DFT results

compound, system, functional, remark, result
single F-for-O substitution in amorphous-phase Ga2O3, "at an O site originally bonded to Ga at 1.83 Å, Ga at 1.90 Å, Ga at 1.93 Å", DD-PBE0, a learned potential made the glass; not checked against measurements; one site in one model; includes a lasting rearrangement of the glass, (1+/1-) CTL below the CBM 0.53 eV
"a single Si adatom on Si(111), with one H on each top Si atom", -, r²SCAN+rVV10, it has partly or wholly broken a bond of the surface, "minimum adatom–H distance in the ground-state adsorption geometry 1.53 Å; Δz from the clean surface's topmost atom, at the most stable binding site 0.37 Å; Bader charge at the most stable site 0.94 e; Hirshfeld spin moment (absolute value) of the adsorbed atom at its global-minimum adsorption site 0.00 μ_B"